DFT results

r²SCAN run on rhombohedral BaNi4Sb2 (R-3m) finished: electric field gradient V_zz at Ba = -7.17 ×10²¹ V/m², η of the EFG at Ba = 0.00, modulus of the barium nuclear quadrupole coupling e²Qq/h = 40.9 MHz, position of the highest-frequency peak in the barium NQR spectrum = 20.5 MHz, electric field gradient V_zz at Sb = -9.58 ×10²¹ V/m², η of the EFG at Sb = 0.00